compound	space group	functional	remark	E_f [eV atom⁻¹]	observed
rock-salt yttrium monoselenide	Fm-3m, No. 225	DFT (PBEsol)	-	-1.86	-
ZnAuGe2	Pmn2_1, No. 31	PET-OMAD-S (machine-learned potential)	doubtful: it relaxed to a cell whose proportions differ from the given one's by over 8%	0.08	-
As2SbTe2S	P-3m1	DFT-LDA	-	0.07	-
YIn5N6	C2/m, No. 12	rev-vdW-DF2	doubtful: it includes the strain energy of another functional's geometry	-0.21	-
IrNi3Sn4	R3m, No. 160	RPBE	-	-0.02	-
CoPdSi4	P4/mmm, No. 123	DFT (PBE)	-	-0.34	-
monoclinic Nb6C5	C2/m, No. 12	LAK	doubtful: it includes the strain energy of another functional's geometry	-0.68	-
TaSiC2	P-4m2, No. 115	r2SCAN meta-GGA	-	0.11	-
SnSeTe	P3m1, No. 156	PBE+D3(BJ)	-	-0.22	-
TiAgPt2	P4/mmm, No. 123	PET-OMat-S (machine-learned potential)	-	-0.46	-
ordered Cd0.25Zn0.75S0.625Se0.375	P3m1, No. 156	DFT (PBE)	doubtful: it includes the strain energy of another functional's geometry	-0.73	-
CuAl2-type Ta2Ni	I4/mcm	r2SCAN meta-GGA	-	-0.24	-
HfWTaC3	P3m1, No. 156	PET-OMAD-S (machine-learned potential)	-	-0.56	-
HfFeCoNi	Pmm2, No. 25	DFT (PBEsol)	-	-0.16	-
BeZnO2	P3m1, No. 156	PBE+D3(BJ)	-	-1.92	-
Ge7Si5	Cm	r2SCAN meta-GGA	-	0.01	-
PbHfO3 (lead hafnate)	Imma, No. 74	DFT-LDA	doubtful: it includes the strain energy of another functional's geometry	-2.97	-
FeMg2TaO6	Fm-3m, No. 225	DFT (PBEsol)	-	-2.00	-
Sn3Hf3N8	Imm2, No. 44	DFT (PBE)	doubtful: it includes the strain energy of another functional's geometry	-0.62	-
Fe2CoPd	P-6m2	SevenNet-0 (machine-learned potential)	-	-0.01	-
SrPbSn2O6	P4/mmm, No. 123	optB88-vdW	doubtful: it includes the strain energy of another functional's geometry	-1.95	-
La3Au3As4	I-43d	MS2	doubtful: it includes the strain energy of another functional's geometry	-0.98	-
Ba2MnFeO6	P4/mmm	r2SCAN meta-GGA	doubtful: it includes the strain energy of another functional's geometry	-2.33	-
Fe6ZnSi	P2/m, No. 10	DFT (PBE)	-	-0.03	-
ordered Ga0.5Al0.5As0.25P0.75	Fmm2, No. 42	DFT (PBEsol)	-	-0.45	-
Cu3NiAl4	R3, No. 146	r2SCAN+rVV10	doubtful: it includes the strain energy of another functional's geometry	-0.30	-
Ta5TiC6	C2/m, No. 12	DFT (PBEsol)	-	-0.74	-
ordered ReS1.5Se0.5	P-6m2, No. 187	optB88-vdW	-	-0.39	-
LiBeP	P4/nmm, No. 129	WC	doubtful: it includes the strain energy of another functional's geometry	-0.59	-
AgGeN	P6_3mc, No. 186	DFT (PBEsol)	-	0.14	-
ordered Ba0.5Sr0.5ZrO3	Amm2, No. 38	SevenNet-0+D3(BJ) (machine-learned potential)	-	-3.33	-
SiO2	P6222	AM05	-	-2.72	SiO2 (α-quartz, P3121): formation enthalpy -911 kJ/mol (298 K)